Calculations on an O vacancy with added H and OH near the interface of Si4O5N2 on Si(001) (0.3 Å into the amorphous Si4O5N2 from interface 1) with HISS (remark: one site in one model; a lower structure may be missing; its depth differs with its charge; not checked against measurements) yield a binding energy (positive if bound) relative to a free H atom and a free OH radical (charge 0 before and after) of 6.98 eV, a binding energy (positive if bound) relative to a free H atom and a free OH radical (Fermi level at the VBM of Si) of 6.98 eV, a binding energy (positive if bound) relative to a free H atom and a free OH radical (Fermi level at mid-gap of Si) of 6.98 eV and a binding energy (positive if bound) relative to a free H atom and a free OH radical (Fermi level at the CBM of Si) of 6.98 eV.